Simulation summary

With r²SCAN+rVV10 with HSE06 band edges, we obtain for hexagonal MoSe2(0001)/cubic SnF3(110) a barrier height for holes going from MoSe2 to SnF3 of 2.55 eV and a barrier height for electrons going from SnF3 to MoSe2 of -0.0158 eV.

Calculations on hexagonal ZnO(10-10)/SiC(111)B [F-43m] with r²SCAN+rVV10 with HSE06 band edges yield a barrier height for holes going from ZnO to SiC of -2.28 eV and a barrier height for electrons going from SiC to ZnO of -1.98 eV. Experiment gives the interface of SiC with ZnO a valence band offset of 1.61 eV (in size, film, on 4H-SiC, type-II). Experiment gives the interface of ZnO with SiC (4H) a conduction band offset of 1.5 eV (in size, (0001) face, type II, 8 degree miscut substrate, photoemission).

Calculations on Pm-3m SrZrO3(100) on Fm-3m RbF(100) with r²SCAN+rVV10 with HSE06 band edges yield a barrier height for holes going from SrZrO3 to RbF of 3.34 eV and a barrier height for electrons going from RbF to SrZrO3 of 0.450 eV.

Calculations on orthorhombic K2SO4(001)/tetragonal MgF2(100) with r²SCAN+rVV10 with HSE06 band edges yield a barrier height for holes going from K2SO4 to MgF2 of 2.47 eV and a barrier height for electrons going from MgF2 to K2SO4 of 0.416 eV.